compound  space group  system  functional  calculated electronic band gap [eV]
monoclinic As2SeSBr2  Pm  -  rVV10  1.0
triclinic Ni2Pd13(010) surface  P-1  12.6 Å thick layer  HISS  0.0
cubic Ni4PtZr  F-43m  -  TM  0.0
YSc2CuAl3Ge2  Amm2  (010) surface, 17.7 Å film  vdW-DF  0.0